With DFT (r2SCAN), we obtain for a Zn atom (neighbours O at 2.00, 2.01 and 2.04 Å; H at 1.69 Å; nearest metal Zn at 2.85 Å; 1.69 Å from the defect) at an O vacancy holding one H (charge 0; as H on metal; the missing O was bonded to 1 Ga and 3 Zn; nearest metals Zn at 1.6 Å, Ga at 1.8 Å, Zn at 2.2 Å, Zn at 2.7 Å and Zn at 3.5 Å) in amorphous In-Ga-Zn oxide (In:Ga:Zn = 1:3:6) (remark: not checked against measurements; a learned potential made the glass; the isotropic part lacks core polarization; this form is never the stable one in HSE06) an A_iso(⁶⁷Zn) of 16.9 MHz, a smallest-magnitude principal value of the ⁶⁷Zn hyperfine tensor of 14.2 MHz, a ⁶⁷Zn HFC tensor principal value of intermediate magnitude of 15.7 MHz and a ⁶⁷Zn HFC tensor principal value of greatest magnitude of 20.8 MHz. Calculations on a Zn atom (neighbours O at 1.85, 1.90 and 1.93 Å; nearest metal Ga at 3.01 Å; 2.41 Å from the defect) at an O vacancy with one H 2.4 Å away (charge 0; as H on metal; the missing O was bonded to 2 In and 1 Zn; the metals nearest to the vacant site are In at 1.9 Å, In at 2.3 Å, Zn at 2.4 Å, In at 3.2 Å and Zn at 3.3 Å) in a-InGaZnO₄ at a low density of 5.53 g/cm³ with LAK on r²SCAN geometries (remark: not checked against measurements; a learned potential made the glass; the isotropic part lacks core polarization; this form is never the stable one in HSE06) yield an A_iso(⁶⁷Zn) of -1.8 MHz, a smallest-magnitude principal value of the ⁶⁷Zn hyperfine tensor of 0.9 MHz, a ⁶⁷Zn HFC tensor principal value of intermediate magnitude of -2.6 MHz and a ⁶⁷Zn HFC tensor principal value of greatest magnitude of -3.6 MHz. Calculations on a Zn atom (neighbours O at 1.94, 2.02, 2.06 and 2.10 Å; nearest metal Zn at 2.93 Å; 4.0 Å from the defect) at an O vacancy holding one H (charge 0; as H on metal; the missing O was bonded to 2 In and 2 Zn; nearest metals Zn at 1.8 Å, Zn at 2.1 Å, In at 2.5 Å, In at 2.8 Å and In at 3.1 Å) in amorphous InZnO_x (In/Zn = 2/1) with HSE06 on r²SCAN geometries (remark: not checked against measurements; a learned potential made the glass; it may ionize in a larger cell; the isotropic part lacks core polarization; this form is never the stable one in HSE06) yield an A_iso(⁶⁷Zn) of 32.0 MHz, a smallest-magnitude principal value of the ⁶⁷Zn hyperfine tensor of 27.6 MHz, a ⁶⁷Zn HFC tensor principal value of intermediate magnitude of 29.1 MHz and a ⁶⁷Zn HFC tensor principal value of greatest magnitude of 39.4 MHz. With DFT (r2SCAN), we obtain for a Zn atom (neighbours O at 1.94, 2.01, 2.04 and 2.07 Å; nearest metal Zn at 2.89 Å; 5.28 Å from the defect) at an O vacancy (charge +1; the missing O was bonded to 2 Ga and 1 Zn; nearest metals Ga at 1.9 Å, Zn at 2.3 Å, Ga at 2.4 Å, Zn at 3.1 Å and Ga at 3.5 Å) in amorphous InGaZnO_x (In/Ga/Zn molar ratio 1/1/2) (remark: not checked against measurements; a learned potential made the glass; the isotropic part lacks core polarization; this form is never the stable one in HSE06) an A_iso(⁶⁷Zn) of 27.5 MHz, a smallest-magnitude principal value of the ⁶⁷Zn hyperfine tensor of 26.4 MHz, a ⁶⁷Zn HFC tensor principal value of intermediate magnitude of 27.0 MHz and a ⁶⁷Zn HFC tensor principal value of greatest magnitude of 29.2 MHz. With LAK on r²SCAN geometries, we obtain for a Zn atom (neighbours O at 1.93, 2.04, 2.04 and 2.13 Å; nearest metal In at 2.97 Å; 3.3 Å from the defect) at an O vacancy holding one H (charge 0; as H on metal; the missing O was bonded to 1 In and 2 Ga; nearest metals Ga at 1.8 Å, Ga at 2.0 Å, In at 2.4 Å, Zn at 3.3 Å and In at 3.6 Å) in amorphous In-Ga-Zn oxide (In:Ga:Zn = 1:3:2) (remark: not checked against measurements; a learned potential made the glass; the isotropic part lacks core polarization; this form is never the stable one in HSE06) an A_iso(⁶⁷Zn) of 22.7 MHz, a smallest-magnitude principal value of the ⁶⁷Zn hyperfine tensor of 21.0 MHz, a ⁶⁷Zn HFC tensor principal value of intermediate magnitude of 21.6 MHz and a ⁶⁷Zn HFC tensor principal value of greatest magnitude of 25.6 MHz. Calculations on a Zn atom (neighbours O at 1.94, 1.96 and 2.02 Å; H at 1.69 Å; nearest metal Ga at 3.08 Å; 1.69 Å from the defect) at an O vacancy holding one H (charge 0; as H on metal; the missing O was bonded to 1 In, 1 Ga and 1 Zn; nearest metals Ga at 1.9 Å, Zn at 2.0 Å, In at 2.1 Å, In at 3.2 Å and In at 3.2 Å) in amorphous InGaZnO_x (In/Ga/Zn molar ratio 2/3/1) with HSE06 on r²SCAN geometries (remark: not checked against measurements; a learned potential made the glass; it may ionize in a larger cell; the isotropic part lacks core polarization; this form is never the stable one in HSE06) yield an A_iso(⁶⁷Zn) of 45.6 MHz, a smallest-magnitude principal value of the ⁶⁷Zn hyperfine tensor of 43.5 MHz, a ⁶⁷Zn HFC tensor principal value of intermediate magnitude of 44.1 MHz and a ⁶⁷Zn HFC tensor principal value of greatest magnitude of 49.3 MHz.